Simulation summary

Q: What does r²SCAN give for neutral Sb_Ge in Hf2GeSb (space group P6_3/mmc) (32-atom cell)?
A: The average outward relaxation of the first-neighbor shell around the defect is 0.129 Å and the largest displacement magnitude among host-lattice atoms is 0.130 Å.

Task: estimate the r²SCAN result for neutral Cu_Al in ordered CuIn0.5Al0.5S0.5Se1.5 (space group P1) (40-atom cell).
Answer: average outward relaxation of the first-neighbor shell around the defect -0.004 Å and largest displacement magnitude among host-lattice atoms 0.079 Å

Task: estimate the r²SCAN result for neutral Ga_i in In6GaSb7 (space group P1) (28-atom cell, from the pure elements) (remark: doubtful).
Answer: ΔE_f 1.52 eV

Task: estimate the PBEsol+DMFT result for SrNiGeN(100) (space group P4/nmm) (3.8 Å film).
Answer: highest long-lived on-site d-electron moment in the paramagnetic (PM) phase 0.000 μB, maximum equal-time d-shell moment 0.598 μB and quasiparticle mass enhancement 1/Z 1.004

Task: estimate the r²SCAN result for HfMn2Ga5 (space group C2/m).
Answer: DOS within ~0.4 eV of E_F 0.343 states/eV per atom, near-E_F spin polarization -14.75 % and maximum spin magnetic moment on a single atom 3.273 μB

Q: What does HSE give for RuCo2Ni2Al5(010) (space group Amm2) (4.0 Å film) (remark: doubtful)?
A: The work function Φ is 4.54 eV.

Task: estimate the r²SCAN result for neutral V_Ta (next to 4 Mo and 4 Ta) in Ta3Mo5 (space group R3m) (32-atom cell).
Answer: DOS within ~0.4 eV of E_F 0.651 states/eV per atom

Task: estimate the GGA-PBEsol result for CrRu2(010) (space group Pnma) (4.0 Å film).
Answer: work function Φ 4.82 eV